Calculations on PtCo2NiB2 (Cm, monoclinic) (in the MnCo2NiB2 lattice) with DFT-PBEsol yield an average nearest-neighbor distance of 2.080 Å and an avg. NN distance at the Pt site (15 neighbors) of 2.453 Å. Calculations on Ag3Bi2SbSe6 (P-3m1, trigonal) (in the Ag3Bi2SbS6 lattice) with DFT-r2SCAN yield an average nearest-neighbor distance of 2.767 Å and an avg. NN distance at the Se site (6 neighbors) of 2.798 Å. With DFT-PBEsol, we obtain for ordered Sn0.25Si0.75 (R3m, rhombohedral) (in the GeSi3 lattice) an average nearest-neighbor distance of 2.317 Å and an avg. NN distance at the Sn site (4 neighbors) of 2.450 Å. With DFT (LDA), we obtain for a sheet of ZrSSe an average nearest-neighbor distance of 2.574 Å, a vertical height h between the lowest and highest atoms of 3.014 Å, an a-axis lattice constant of 3.660 Å and an avg. NN distance at the Zr site (6 neighbors) of 2.597 Å. With DFT-PBEsol, we obtain for ordered Na0.5Li0.5VSe2 (P2/m, monoclinic) (+1.5% [001] uniaxial strain, lateral dimensions fixed) an average nearest-neighbor distance of 2.616 Å, a shortest V–neighbor distance in the first coordination shell of 2.523 Å and a longest V bond length in the first coordination shell of 2.603 Å. Calculations on ordered In0.5Ga0.5Te (I222, orthorhombic) (+2.25% [100] uniaxial strain, lateral dimensions fixed) with DFT-PBE yield an average nearest-neighbor distance of 2.920 Å, a shortest Ga–neighbor distance in the first coordination shell of 2.696 Å and a longest Ga bond length in the first coordination shell of 3.664 Å. Calculations on ordered GaTe0.375Se0.375S0.25 (Pm, monoclinic) with r2SCAN+D3(BJ) yield an average nearest-neighbor distance of 2.450 Å, an a-axis lattice constant of 6.628 Å, a lattice parameter b of 3.842 Å, a c lattice constant of 16.29 Å, a cell angle beta (conventional cell) of 90.73 ° and an avg. NN distance at the Ga site (4 neighbors) of 2.487 Å. With DFT-r2SCAN, we obtain for CaLaAuSi3 (Amm2, orthorhombic) (under biaxial strain of -2.25% in the (001) plane, other dimensions fixed) an average nearest-neighbor distance of 2.615 Å, a shortest La–neighbor distance in the first coordination shell of 3.116 Å and a longest La bond length in the first coordination shell of 3.286 Å.